First-principles data

Formula & Symmetry & System & Theory & Remark & Result \\
\hline
TiCu & - & (11-20)-cut slab, with a thickness of about 8 Å & PBE & - & N(E) within ~0.2 eV of EF 1.212 states/eV per atom \\
hexagonal HfSi (10-10) & No. 194 & thickness t = 13.0 Å & PBEsol & doubtful & N(E) within ~0.2 eV of EF 0.275 states/eV per atom \\
tetragonal NbH & No. 139 & - & PBEsol & - & N(E) within ~0.2 eV of EF 0.531 states/eV per atom; average electron speed at the Fermi level 4.730 10⁵ m/s \\
Cu (110) & - & thickness t = 8.9 Å & PBEsol+D3(BJ) & - & N(E) within ~0.2 eV of EF 0.284 states/eV per atom \\
W (110) & - & thickness t = 4.5 Å & WC & - & N(E) within ~0.2 eV of EF 0.969 states/eV per atom \\
tetragonal MgAg3 (100) & No. 139 & thickness t = 6.1 Å & PBEsol & - & N(E) within ~0.2 eV of EF 0.324 states/eV per atom \\
FeSi-type CrSi (001) & - & thickness t = 6.8 Å & PBEsol & doubtful & N(E) within ~0.2 eV of EF 0.894 states/eV per atom \\
orthorhombic PtNiSi2 & No. 26 & - & rVV10 & - & N(E) within ~0.2 eV of EF 0.248 states/eV per atom \\
HfZrTiN3 & Imm2 & - & r2SCAN & - & N(E) within ~0.2 eV of EF 0.387 states/eV per atom \\
nickeline (NiAs) & No. 194 & (10-10)-oriented surface, thickness t = 12.7 Å & optB88-vdW & - & N(E) within ~0.2 eV of EF 0.629 states/eV per atom \\
HfC & - & (110)-cut slab, ~10 Å thick, outermost Hf replaced by Zr & PBEsol & - & N(E) within ~0.2 eV of EF 0.330 states/eV per atom \\
orthorhombic Ti3O5 (001) & No. 63 & thickness t = 14.6 Å & r2SCAN & - & N(E) within ~0.2 eV of EF 0.453 states/eV per atom \\
hexagonal Ni6MoSi6 (10-11) & No. 191 & thickness t = 11.0 Å & LDA & - & N(E) within ~0.2 eV of EF 0.632 states/eV per atom \\
1H-CaAlSi & - & - & PBE & - & N(E) within ~0.2 eV of EF 0.337 states/eV per atom; average electron speed at the Fermi level 6.630 10⁵ m/s \\
hexagonal NbReSi (10-10) & No. 189 & thickness t = 5.9 Å & PBE & - & N(E) within ~0.2 eV of EF 1.017 states/eV per atom \\
tetragonal TiRuGe (001) & No. 129 & thickness t = 18.2 Å & PBE & - & N(E) within ~0.2 eV of EF 0.442 states/eV per atom \\
RuFe2Ni & P4/mmm & (110) surface, 8.4 Å film & PBE & - & N(E) within ~0.2 eV of EF 1.455 states/eV per atom; spin polarization around the Fermi energy 0.81 %; largest local magnetic moment (spin contribution) 2.920 Bohr magnetons \\
delta′-NbN (10-10) & No. 194 & thickness t = 5.1 Å & PBE & - & N(E) within ~0.2 eV of EF 0.779 states/eV per atom \\
HfOs & Pm-3m & (110) surface, 4.6 Å film & PBE & doubtful & N(E) within ~0.2 eV of EF 0.622 states/eV per atom \\
B20 MnSi (001) & - & thickness t = 8.9 Å & PBEsol & - & N(E) within ~0.2 eV of EF 0.567 states/eV per atom; spin polarization around the Fermi energy -37.93 %; largest local magnetic moment (spin contribution) 2.708 Bohr magnetons \\
CrB-type ZrNi (010) & - & thickness t = 5.0 Å & LDA & - & N(E) within ~0.2 eV of EF 1.012 states/eV per atom \\
hexagonal Pd2Ge (10-10) & - & thickness t = 5.8 Å & PBE & doubtful & N(E) within ~0.2 eV of EF 0.318 states/eV per atom \\
TiVSi4 & F222 & (110) surface, 8.1 Å film & PBE & - & N(E) within ~0.2 eV of EF 0.667 states/eV per atom \\
orthorhombic MnFePdNi (110) & No. 25 & thickness t = 6.4 Å & LDA & - & N(E) within ~0.2 eV of EF 0.916 states/eV per atom; spin polarization around the Fermi energy -64.67 %; largest local magnetic moment (spin contribution) 3.785 Bohr magnetons \\
orthorhombic Zr3CN2 (010) & No. 71 & thickness t = 9.3 Å & optB88-vdW & - & N(E) within ~0.2 eV of EF 0.241 states/eV per atom \\
AuSn2Sb2 & Aea2 & - & r2SCAN & doubtful & N(E) within ~0.2 eV of EF 0.467 states/eV per atom \\
trigonal Pt2Al3 (10-10) & No. 164 & thickness t = 3.6 Å & PBEsol & - & N(E) within ~0.2 eV of EF 0.600 states/eV per atom \\
monoclinic CoCu (100) & No. 12 & thickness t = 10.1 Å & vdW-DF-cx & - & N(E) within ~0.2 eV of EF 0.959 states/eV per atom; spin polarization around the Fermi energy -63.79 %; largest local magnetic moment (spin contribution) 1.651 Bohr magnetons \\
monoclinic ZrPtSe2Te2 & No. 6 & freestanding sheet, 2L & PBE+D3(BJ) & - & N(E) within ~0.2 eV of EF 0.166 states/eV per atom \\
hexagonal RhCo (11-20) & No. 187 & thickness t = 9.2 Å & LDA & - & N(E) within ~0.2 eV of EF 1.744 states/eV per atom; spin polarization around the Fermi energy -19.51 %; largest local magnetic moment (spin contribution) 1.860 Bohr magnetons \\
orthorhombic TiSi (010) & No. 65 & thickness t = 6.2 Å & r2SCAN & - & N(E) within ~0.2 eV of EF 0.669 states/eV per atom \\
B20 NiSi & P213 & (001) surface, 4.5 Å film & r2SCAN & - & N(E) within ~0.2 eV of EF 0.396 states/eV per atom \\